Simulation summary

We ran HSE06 on the intermetallic La5PtZn4 (110) surface [P4/mmm] (film thickness 10.4 Å) and found that its WF is 2.88 eV.
We ran MACE-MPA-0 (machine-learned potential) on Nb5Mn4Ru [P4/mmm] and found that its bulk modulus B_0 is 225 GPa.
In the lab, undoped Zn2TiO4 (cubic inverse spinel, Fd-3m) shows an optical gap of 3.56 eV (direct Tauc plot, phase assigned within multiphase powder, diffuse reflectance Tauc plot). We ran r2SCAN on a copper substitutional on zinc (Cu_{Zn}) (6-fold site) in ordered inverse spinel zinc orthotitanate (1 of 8 replaced) and found that its theoretical largest eigenvalue gap in the neighborhood of the Fermi level is 1.171 eV and its theoretical energy gap between occupied and unoccupied states is 1.171 eV.
We ran PBEsol on Co7Al11Ge (cobalt aluminum germanide) [P1] (pair in the middle configuration) and found that its density of states N(E) averaged over approximately E_F ± 0.4 eV is 0.535 states/eV per atom and its pair binding energy (negative = bound) is 0.213 eV.
When Bi substituting for Cd in Ag2CdSiS4 [Pmn21] (1 in 4) is calculated with vdW-DF2, the total spin moment per cell is 1 μB and the maximum local spin moment is 0.567 μB.
We ran HSE06 on intermetallic Mg4La2PtCu [Amm2] and found that its density of states N(E) averaged over approximately E_F ± 0.2 eV is 0.429 states/eV per atom.
We ran HSE06 on neutral antisite aluminum on the zinc sublattice (Al_{Zn}) (site 2 of 4) in intermetallic Mg3Zn8Al [Cm] (calculated in a cell of 36 atoms) and found that its density of states N(E) averaged over approximately E_F ± 0.4 eV is 0.252 states/eV per atom.
We ran r2SCAN on the (010) surface plane of In2GaAlS6 (indium gallium aluminum sulfide) [C2/c] (film thickness 7.8 Å) and found that its ionization potential (IP) is 6.22 eV.
We ran PBEsol on neutral copper in an interstitial position (Cu_{i}) in MgCr2Te4 (magnesium chromium telluride) [Fd-3m] (calculated in a cell of 28 atoms) (remark: doubtful: the moment doesn't fit the electron count, so bands are partly filled on this k-mesh) and found that its theoretical energy gap between occupied and unoccupied states is 0.000 eV.
When the intermetallic PtCu3 (100) surface [I4/mmm] (film thickness 7.4 Å) is calculated with GAM, the density of states N(E) averaged over approximately E_F ± 0.2 eV is 0.314 states/eV per atom.
When an antimony substitutional on molybdenum (Sb_{Mo}) (site 1 of 2) in BaMo6Te6 (barium molybdenum telluride) [P-6] (1 of 12 replaced) is calculated with r2SCAN, the theoretical energy gap between occupied and unoccupied states is 0.081 eV.
When the (10-10) surface of Na2ThF6 [P321] (10.4 Å film) is calculated with PET-MAD-S 1.6+D3(BJ) (machine-learned potential), the γ_surf is 0.49 J/m2.
We ran r2SCAN on a neutral Ni-on-Pt antisite in RuPtNiAl3 [P4mm] (24-atom cell) and found that its mean outward NN displacement Δr around the defect is -0.027 angstrom and its largest displacement of a host atom is 0.052 angstrom.
We ran optB86b-vdW on KAu2AsO4 [I-42m] and found that its average volume per atom is 15.4 Å3/atom.
When the (100) surface of W2CoPt [I4/mmm] (7.5 Å film) is calculated with r2SCAN, the WF is 4.65 eV.
We ran HSE06 on Zr substituting for Sr in cubic perovskite SrFeO3 [Pm-3m] (1 in 7) and found that its total spin moment per cell is 30 μB and its maximum local spin moment is 3.836 μB.
We ran MACE-MPA-0 (machine-learned potential) on Ca substituting for Y in AlB2-type YB2 [P6/mmm] (1 in 8) and found that its substitution energy E_sub is 1.41 eV.
When intermetallic Ti2PtAl3 [P63/mmc] is calculated with EAM (force field) (remark: doubtful: it relaxed to a cell whose proportions differ from the given one's by over 8%), the lowest Γ-point phonon frequency excluding acoustic modes (imaginary reported as negative) is -58.36 1/cm.
We ran PET-OMat-S (machine-learned potential) on an iron substitutional on iridium (Fe_{Ir}) in Cu3Au-type Ir3Ta (1 of 24 replaced) and found that its substitution energy E_sub is 0.77 eV.
When BaLaNiO6Ru [I-4] is calculated with r2SCAN, the a is 5.581 angstrom and the c is 8.023 angstrom.
Experimentally, undoped CdSe (hexagonal, P63mc) has a band gap of 1.74 eV. We ran PBEsol on a zinc substitutional on cadmium (Zn_{Cd}) in hexagonal cadmium selenide (x_Zn = 12.5%) and found that its theoretical largest eigenvalue gap in the neighborhood of the Fermi level is 0.584 eV and its theoretical energy gap between occupied and unoccupied states is 0.584 eV.
We ran LDA on a free-standing 2D crystal of 2H-vanadium diselenide (2-layer slab) and found that its total magnetic moment per atom is 0.31 μ_B/atom.
We ran PBEsol+DMFT on the (001) surface plane of Ba2CuO4 (barium copper oxide) [I4/mmm] (film thickness 12.8 Å) and found that its largest long-lived d-shell local moment in the paramagnetic state is 0.064 μB, its largest equal-time local magnetic moment of any d shell is 0.882 μB and its QP mass enhancement is 1.073.
Measurements on Mn (β, P4132) find a band gap of 0 eV (metallic, no gap). We ran HSE06 on manganese metal (Mn) [P6/mmm] and found that its theoretical electronic band gap is 0.00 eV.
When intermetallic Au6Cu7 [R-3m] is calculated with MACE-MPA-0 (machine-learned potential), the lowest Γ-point phonon frequency excluding acoustic modes (imaginary reported as negative) is 31.75 1/cm.
We ran BEEF-vdW on intermetallic HfTiAu8Zn6 [Cmmm] and found that its reflectivity at 589 nm is 65.83 %, its n(589 nm) is 2.165, its absorption index k at 589 nm is 3.915, its n(193 nm) is 1.343 and its absorption index k at 193 nm is 1.663.
We ran r²SCAN+D3(BJ) on a neutral Ir vacancy (4-fold site) in Sr2Ir3AgGa4 [P-4m2] (30-atom cell, from the pure elements) (remark: doubtful: it includes the strain energy of another functional's geometry) and found that its defect formation energy is 1.24 eV.
When a slab cut parallel to the (111) plane of vanadium (V) (approx. thickness 8 Å, Ta instead of the outermost V) is calculated with HSE06, the WF is 3.10 eV.
When Cs2MgPbAs2 [P-4m2] is calculated with r2SCAN, the theoretical electronic band gap is 0.00 eV.
We ran EV93 on a cobalt substitutional on nickel (Co_{Ni}) (next to 2 Fe, 2 Mn and 8 Ni) in intermetallic MnFeNi6 [P4/mmm] (1 of 24 replaced) and found that its density of states N(E) averaged over approximately E_F ± 0.4 eV is 0.723 states/eV per atom, its near-E_F spin polarization is -30.11 %, its total spin moment per cell is 41.04 μB and its maximum local spin moment is 3.353 μB.
When the (0001) surface of Ta2W5 [R-3m] (12.9 Å film) is calculated with LDA, the WF is 4.42 eV.
We ran HSE06 on the (010) surface plane of Li2UTe3 (lithium uranium telluride) [C2/m] (film thickness 6.4 Å) and found that its ionization potential (IP) is 4.68 eV.